Computed values

| Compound | System | Method | Remark | Result |
|---|---|---|---|---|
| bare NiAl(110) | S atom (bonded to H and C, and to Ni of the surface) of intact adsorbed EtSH, coverage 1.08 per nm² | PBEsol ΔSCF on r2SCAN+rVV10 geometries | its lab check passed, but had no case like this | sulfur 2p3/2 electron binding energy below the Fermi level after calibration against a single experimental peak 163.67 eV |
| Ge(100)(2×1) with 0.5 ML SH and 0.5 ML H paired on each dimer, with SH confined to one side of the row | surface S atom (bonded to Ge, and to Si of the adsorbate; accepting an H bond from S; 0.1 Å below the adsorbate-free surface's top heavy atom) beside the adsorbed product of the step S-H* + SiMe3(NMe2) → S-SiMe3* + HNMe2, areal coverage of 0.78 per square nanometer | r2SCAN ΔSCF on r2SCAN+rVV10 geometries | its lab check passed, but had no case like this; the product may have lower forms | S 2p3/2 BE (vs. E_vac of the adsorbate-free surface, one-point calibration to experiment) 166.55 eV |
| clean (100) surface of TiN | S atom (bonded to 2 H, and to Ti of the surface) of intact adsorbed H2S, areal coverage of 0.86 per square nanometer | RPBE ΔSCF on r2SCAN+rVV10 geometries | its lab check passed, but had no case like this | sulfur 2p3/2 electron binding energy below the Fermi level after calibration against a single experimental peak 164.52 eV |
| hydroxylated monoclinic ZrO₂(-111) surface (4.5 bridging OH/nm²) | S atom (in C4H9S; bonded to C, and to Zr of the surface; accepting an H bond from O) of reacted BuSH (split into C4H9S (on Zr) and H (on O)), areal coverage of 0.75 per square nanometer | HSE06 ΔSCF on r2SCAN+rVV10 geometries | its lab check passed, but had no case like this; other products may be lower | S 2p3/2 BE (vs. E_vac of the adsorbate-free surface, one-point calibration to experiment) 165.84 eV |